* amorphous 3:2:1 indium-gallium-zinc oxide, Ga atom (bonded to 4 O; 3.05 Å from the defect) at an O vacancy holding two H (charge 0; as two H on metals; the missing O was bonded to 2 In, 1 Ga and 1 Zn; nearest metals Zn at 1.9 Å, Ga at 2.1 Å, In at 2.5 Å, In at 3.1 Å and In at 3.6 Å): HSE06 on r2SCAN geometries (remark: such values missed their lab check; a learned potential made the glass; the sign means little, as η is near 1) quadrupole coupling C_Q of ⁷¹Ga -17.4 MHz
* interstitial O near the interface of amorphous Al2O3 on bixbyite In2O3(001), 1.9 Å into the amorphous Al2O3 from interface 2, bonded to 2 Al + 1 In at charge +2, bonded to 4 Al at charge -2: TASK (remark: one site in one model; the defect moves or rebonds away from this site; its depth differs with its charge; the same calculation in HSE06 missed its lab check) effective correlation energy U (charge 0) 1.55 eV, effective correlation energy U (charge -1) -0.05 eV
* the gas-phase dissociative ionization e⁻ + Ni(EtCp)2 → Ni(EtCp)⁺ + EtCp + 2 e⁻: B2GP-PLYP-D3(BJ)//ωB97X-D3(BJ) (remark: not checked against measurements; a ground state's spin is unsure) thermochemical threshold energy at 0 K 10.27 eV
* (101) surface of α-cristobalite SiO2 with a single-silanol density of 4.9 nm⁻², F atom (in CF2; bonded to C; one of 2 alike) of reacted CF2 (turned into CHF2O (with OH from the slab, on Si)), surface concentration Γ = 0.61 nm⁻²: r2SCAN ΔSCF on r2SCAN+rVV10 geometries (remark: not checked against measurements; other products may be lower) core-level F 1s binding-energy shift (relative to F bonded to C in gaseous CF2) -3.04 eV, initial-state part of the F 1s shift (relative to F bonded to C in gaseous CF2) -1.71 eV, final-state (screening) part of the F 1s shift (relative to F bonded to C in gaseous CF2) -1.33 eV
* ordered Hf0.5Zr0.5O2 in Pc, No. 7, Cu on the Hf site (Cu_Hf), polar orthorhombic phase, Hf and Zr in alternate (001) planes, charge -2, spin 1/2, about C1 symmetry, nucleus: O with 2 Zr at 1.95 to 2.05 Å and 1 Cu at 2.21 Å, 2.21 Å from the atom with the most spin: r2SCAN on HSE06 geometries net spin on the atom (in its Voronoi cell) -0.003 electrons
* a-Si3N4 slab terminated by NH2 (4.3 nm⁻²) and NH (4.3 nm⁻²), reaction N-H* + MoO2(acac)2 → N-MoO(OH)(acac)2* (MoO2(acac)2 = bis(acetylacetonato)dioxomolybdenum), in-plane cell area 2.33 nm²: r2SCAN+rVV10 (remark: not checked against measurements; its edge-sharing tetrahedra may be unusually reactive; one patch of a glass that a learned potential made; the slab has a lower form) reaction energy (from the separated reactants to the adsorbed products, with the surface annealed) -0.70 eV
* aqueous cleavage of the Si-O bond of Si(OSi(OH)3)2F-OSi(OH)3 (a cluster model of SiO2) by acid hydrolysis with H3O⁺, 3 additional explicit H₂O, etchant at 1 mol L⁻¹, associative reaction path: ωB97M-V/SMD//B3LYP-D4 (remark: this method missed its lab check; probably too high, as the hydronium must stay beside the bond) Gibbs energy of the reactant complex relative to the separated reactants (25 °C) 27.0 kJ/mol, Gibbs energy of the first transition state relative to the separated reactants (Si-O forms, 25 °C) 78.9 kJ/mol, Gibbs energy of the first intermediate relative to the separated reactants (adduct, 25 °C) 77.6 kJ/mol, Gibbs energy of the second intermediate relative to the separated reactants (adduct, 25 °C) 93.5 kJ/mol, Gibbs energy of the product complex relative to the separated reactants (25 °C) 52.1 kJ/mol
* the gas-phase dissociative ionization e⁻ + Ir(allyl)2 → Ir(allyl) + allyl⁺ + 2 e⁻: ωB97M-V//ωB97X-D3(BJ) (remark: not checked against measurements) thermochemical threshold energy at 0 K 11.70 eV